Calculated properties

Crystal  Symmetry  System  Theory  Result
orthorhombic As2 Ga2 Si1  Imm2  temperature: 300, grain: 50  Boltzmann equation in PET-MAD, on a structure that the potential relaxed and DFT didn't  κ$_C$/(κ$_P$ + κ$_C$) at room temperature (phonon BTE, ML potential) 1 %; τ$_{4ph}$⁻¹/τ$_{tot}$⁻¹ for heat-carrying phonons at room temperature (machine-learned potential, Boltzmann equation) 8 %; mean free path above which phonons carry half of the heat at room temperature (Boltzmann transport, machine-learned potential) 228.7 nm; mean phonon thermal conductivity κ$_{ph}$ at room temperature and 50 nm grain size from the Boltzmann transport equation with a machine-learned interatomic potential 6.91 W m-1 K-1
AgIn2Te3I  Cm  temperature: 300  Boltzmann equation in PET-MAD, on a structure that the potential relaxed and DFT didn't  κ$_C$/(κ$_P$ + κ$_C$) at room temperature (phonon BTE, ML potential) 5 %; τ$_{4ph}$⁻¹/τ$_{tot}$⁻¹ for heat-carrying phonons at room temperature (machine-learned potential, Boltzmann equation) 25 %; mean free path above which phonons carry half of the heat at room temperature (Boltzmann transport, machine-learned potential) 36.1 nm
orthorhombic Ag2 Ge1 Se4 Sr1  I222  temperature: 300  Boltzmann equation in PET-MAD, on a structure that the potential relaxed and DFT didn't  κ$_C$/(κ$_P$ + κ$_C$) at room temperature (phonon BTE, ML potential) 24 %; τ$_{4ph}$⁻¹/τ$_{tot}$⁻¹ for heat-carrying phonons at room temperature (machine-learned potential, Boltzmann equation) 17 %; mean free path above which phonons carry half of the heat at room temperature (Boltzmann transport, machine-learned potential) 10.7 nm
monoclinic Cu1 Tb1 Te2  P2$_1$/c  temperature: 300  Boltzmann equation in PET-OMat, on a structure that the potential relaxed and DFT didn't  κ$_C$/(κ$_P$ + κ$_C$) at room temperature (phonon BTE, ML potential) 20 %; τ$_{4ph}$⁻¹/τ$_{tot}$⁻¹ for heat-carrying phonons at room temperature (machine-learned potential, Boltzmann equation) 10 %; mean free path above which phonons carry half of the heat at room temperature (Boltzmann transport, machine-learned potential) 17.2 nm